| Formula | Space group | System | Functional | Remark | Result |
|---|---|---|---|---|---|
| Ni2Si | Pnma | Co2Si-type structure, axes b < a < c, in shear on (010) along [100], other stresses relaxed | r²SCAN | this method missed its lab check | ideal shear strength (first peak of the true stress) 6.95 GPa; ratio of the ideal strength to the shear modulus 0.082 |
| adsorbate-free Cu (111) facet | - | Cl atom (bonded to Al; Cl-Al 2.18 Å) of intact adsorbed Al2Cl6, surface coverage 1.14 nm⁻² | PBEsol ΔSCF on r²SCAN+rVV10 geometries | its lab check passed, but had no case like this; partly dissociated, with a bond stretched by over 18%; at best metastable, as a reacted form is lower | core-level Cl 2p3/2 binding energy (from the Fermi level, calibrated to one measured line) 198.42 eV |
| the reaction N2O* → NO* + N* on Ru(0001) precovered with 2.9 CH2CHCH2 per nm² | - | 1.02 nm² cell | r²SCAN+rVV10//rev-vdW-DF2 | the same calculation in rev-vdW-DF2 missed its lab check on clean surfaces' barriers | activation barrier from the adsorbed reactant 0.21 eV; reverse activation barrier from the separately adsorbed products 2.32 eV; energy of the transition state relative to the gas-phase reactant -1.60 eV |
| bare (0001)-oriented slab of hexagonal La2O3 | - | F atom (bonded to 3 La of the surface; F-surface La 2.51 to 2.62 Å; one of 2 alike) of reacted hexafluorobutadiene (split into 3 × F (on La) and C4F3 (on La and O)), surface coverage 0.83 nm⁻² | r²SCAN ΔSCF on r²SCAN+rVV10 geometries | its lab check passed, but had no case like this; other products may be lower; a little less sure, as it converged slowly | core-level F 1s binding energy (from the vacuum level of the adsorbate-free surface, calibrated to one measured line) 688.14 eV |